| Formula | Space group | System | Method | Remark | ε_⊥ (normal to the (001) plane) [%] |
|---|---|---|---|---|---|
| CuAu-ordered GaAs0.5Sb0.5 | P-4m2 | (001) in-plane biaxial strain of +1% | PBEsol | - | -1.001 |
| TiVO4 | I-4m2 | (001) in-plane biaxial strain of +3.6% | PBE | - | -4.635 |
| MnFe4 | I4/mmm | (001) in-plane biaxial strain of -1% | PBE | doubtful | 0.751 |
| Ba2ZrSnO6 | P4/mmm | (001) in-plane biaxial strain of -1.2% | PBEsol | - | 0.693 |
| SrCaGaTaO6 | I-4 | (001) in-plane biaxial strain of +3.6% | r2SCAN | - | -2.547 |
| ordered Si0.5Ge0.25Sn0.25 | P-4m2 | (001) in-plane biaxial strain of -1.2% | LDA | - | 0.993 |
| Cd2HgS3 | I-4m2 | -2% biaxial strain in the (001) plane | r2SCAN | - | 2.982 |
| PbSnSeTe | P4/mmm | (001) in-plane biaxial strain of +3.6% | PBE | - | -0.547 |
| In3GaP4 | P-4m2 | +1.6% biaxial strain in the (001) plane | PBE | - | -1.611 |
| Mg2SO | P4/mmm | -0.5% biaxial strain in the (001) plane | PBEsol | - | 0.261 |
| Sc5In2N7 | I4/mmm | (001) in-plane biaxial strain of -0.75% | PBEsol | - | 0.526 |
| Mn2CoNi | Pmmm | +2% biaxial strain in the (001) plane | PBEsol | - | -0.966 |
| CoPdPt2Ge2Si2 | I4mm | (001) in-plane biaxial strain of +1% | PBEsol | - | -0.735 |
| Li2CdSiSe4 | I-4 | (001) in-plane biaxial strain of +1.2% | PBEsol | - | -1.660 |
| Sr2ZrRuO6 | I4/m | (001) in-plane biaxial strain of +4.5% | r2SCAN | - | -2.486 |
| Al3As2Sb | I-4m2 | (001) in-plane biaxial strain of -1% | PBE | - | 0.941 |
| Ba2ZrTiO6 | P4/mmm | -1.5% biaxial strain in the (001) plane | PBE | - | 0.967 |
| Sn2GeC | P-4m2 | +1% biaxial strain in the (001) plane | r2SCAN | - | -0.814 |
| NbCrN | P4/nmm | (001) in-plane biaxial strain of -0.5% | PBE | - | 0.287 |
| LaCeNiO4 | I4mm | +3% biaxial strain in the (001) plane | PBE | doubtful | -2.846 |
| Sr2HfTiO6 | P4/m | (001) in-plane biaxial strain of -0.75% | PBE | - | 0.481 |
| GeSi7 | P-4m2 | -1% biaxial strain in the (001) plane | PBE | - | 0.739 |
| Ba4HfZrTi2O12 | I4/mmm | (001) in-plane biaxial strain of -0.5% | PBEsol | - | 0.304 |
| NbAs | I41md | +1.2% biaxial strain in the (001) plane | PBEsol | - | -1.154 |
| GaAl6Sb7 | I-4m2 | (001) in-plane biaxial strain of -0.5% | PBEsol | - | 0.497 |
| MnFe6Co | P4/mmm | (001) in-plane biaxial strain of -1.5% | PBE | - | 1.735 |
| Pb2ZrNbO6 | P4/mmm | -1% biaxial strain in the (001) plane | r2SCAN | - | 0.680 |
| LaNbSe4 | I41/a | (001) in-plane biaxial strain of -2% | PBE | - | 2.571 |
| Ni6GeSi | P4/mmm | -3.6% biaxial strain in the (001) plane | PBEsol | - | 3.680 |
| Zr3GeO8 | I-42m | (001) in-plane biaxial strain of -1.6% | PBE | - | 1.217 |
| ordered Hf0.5Zr0.5N | P4/nmm | (001) in-plane biaxial strain of +1% | PBE | - | -0.438 |
| KLaTi2O6 | P4/mmm | (001) in-plane biaxial strain of -2.4% | PBE | - | 1.983 |